Calculated properties

Calculations on KTe in Pbam, #55 ((001) in-plane biaxial strain of -2.4%) with DD-PBE0 yield a theoretical direct band gap of 1.835 eV.
With LDA, we obtain for D019 MoIr₃ ((112̄0) in-plane biaxial strain of +2.4%) a density of electronic states g(E) within roughly 0.2 eV on either side of the Fermi level of 0.648 states/eV per atom.
Calculations on Ti4RuIrSi4 in C2/m with AM05 yield an atomic volume of 14.5 Å³ per atom.
With PBEsol, we obtain for L21 MnPd₂In a min. optical phonon freq. at Γ (imag. as negative) of 120.2 cm^-1.
Calculations on Rh₂NiInB in P4/mmm, #123 with r²SCAN yield a formation energy from the elements of -0.40 eV per atom.
With vdW-DF3-opt2, we obtain for LiIn₂BiI₆ in R3, #146 an atomic volume of 43.2 Å³ per atom.
Calculations on CoB in Pnma (+1.6% biaxial strain in the (001) plane, other dimensions held) with PBEsol yield a min. optical phonon freq. at Γ (imag. as negative) of 187.7 cm^-1.
With PBEsol, we obtain for AlLaRu₂Ge₂ in P4mm, #99 (remark: without LO-TO splitting) a highest-frequency Γ mode without LO–TO splitting of 277 cm^-1.